DFT results

Q: What does r²SCAN+D3(BJ) give for Y2Se2S (space group P-1) (remark: doubtful: it includes the strain energy of another functional's geometry)?
A: The Y2Se3–Y2S3 mixing energy (C2/m endmembers as reference) is -1.744 meV/atom.